DFT results

SG4 gives neutral interstitial Y (Y$_{i}$) in Y$_{8}$SbAs$_{3}$Te$_{4}$ [R$\bar{3}$m] (32-site supercell, all Δμ = 0 relative to the elemental phases) (remark: doubtful: it includes the strain energy of another functional's geometry) a defect formation energy of 3.77 eV.